Formula; Symmetry; Method; Result
F8PtRb2; C2/m; r²SCAN; size of the spin moment per platinum atom with spin-orbit interaction included 0.26 μB
As4Fe2Hf2Pd2Ti; Pm; r²SCAN; "size of the spin moment per titanium atom with spin-orbit interaction included 0.24 μB; size of the spin moment per iron atom with spin-orbit interaction included 2.47 μB; net spin magnetisation including spin-orbit coupling 4.11 μB per formula unit"
CmRuCu; Imma; r²SCAN; "Cm-site μ_spin magnitude (incl. SO coupling) 6.61 μB; size of the spin moment per ruthenium atom with spin-orbit interaction included 0.29 μB"
KN2Np; C2/m; r²SCAN; size of the spin moment per neptunium atom with spin-orbit interaction included 1.56 μB